Calculated properties

compound & symmetry & system & method & result \\
\hline
monoclinic gallium oxide & - & complex formed by beryllium incorporated on the gallium sublattice and aluminum incorporated on the gallium sublattice, charge +1, spin 1, on the Ga site with 4 O at a mean 1.84 Å and the Ga site with 6 O at a mean 2.00 Å, about C1 symmetry, nucleus: Ga with 6 O at 1.91 to 2.18 Å, 2.18 Å from the atom with the most spin & PBEsol on HSE06 geometries & ⁶⁹Ga quadrupole coupling constant 23.2 MHz; ∫(ρ↑ − ρ↓) dV over the atom's Voronoi cell -0.004 electrons \\
wurtzite GaN & P63mc & Cd on Ga's site next to Sc on Ga's site, charge 0, spin 1/2, about Cs symmetry, nucleus: Ga with 4 N at 1.93 to 1.95 Å, 1.95 Å from the atom with the most spin, mean of 2 alike & HSE06 hybrid DFT & ⁶⁹Ga quadrupole coupling constant 14.6 MHz; EFG asymmetry parameter η 0.09; ∫(ρ↑ − ρ↓) dV over the atom's Voronoi cell -0.006 electrons; PAW-sphere s spin population of the atom -0.005 electrons; Np↑ − Np↓ in the atom's PAW sphere -0.009 electrons; atomic d spin population ρd (PAW sphere) 0.007 electrons \\